crystal; symmetry; theory; mean distance from As to its 8 nearest neighbours [Å]
orthorhombic Na3Sr3Zn3BiAs2; Imm2; r2SCAN meta-GGA; 3.197